formula	case	theory	remark	smallest bond length d(Pt–C) [angstrom]	longest Pt-C bond distance [angstrom]	d_min(Pt_ads–Cu_surf) [angstrom]	longest Pt–Cu bond length to the surface [angstrom]	Δz above the uppermost heavy atom of the adsorbate-free surface [angstrom]
bare Cu(111)	Pt atom (in C8H13Pt; bonded to 7 C, and to 3 Cu of the surface) of the adsorbed product of the step Pt(MeCp)Me3 → Pt(MeCp)Me2* + Me*, coverage 1.14 per nm²	r²SCAN+rVV10	the product may have lower forms	2.07	2.40	2.69	2.99	2.5